| Compound | Symmetry | Theory | Result | experiment |
|---|---|---|---|---|
| orthorhombic Li$_{2}$Ca$_{3}$AgSb$_{3}$ | Amm2, #38 | r2SCAN meta-GGA | volume 24.9 Å³/atom | - |
| cubic B$_{6}$Bi | Pm$\bar{3}$m, #221 | r2SCAN meta-GGA | formation energy 0.37 eV/atom | - |
| Cs2Na3(CN2)2(N3) | Fmmm | r2SCAN meta-GGA | density 2.92 g/cm³; energy above competing phases 70 meV/atom; cohesive energy 4.21 eV/atom | - |
| Hg2I2ClF | Cm | r2SCAN+rVV10 | formation energy -0.73 eV/atom | - |
| tetragonal Sr$_{2}$MgTeO$_{6}$ | I4/m, #87 | HSE06 hybrid DFT | calculated band gap 4.58 eV | - |
| orthorhombic Rb$_{2}$CdO$_{2}$ | Pbcn, #60 | r2SCAN meta-GGA | formation energy -1.25 eV/atom | - |
| gamma′-vanadia | Pnma, #62 | HSE06 hybrid DFT | calculated band gap 2.55 eV | V2O5 (Pmmn): band gap = 2.2 eV (indirect) |
| orthorhombic Li$_{3}$CuS$_{2}$ | Ibam, #72 | r2SCAN+D4 | density 2.60 g/cm³; energy above competing phases 18 meV/atom | - |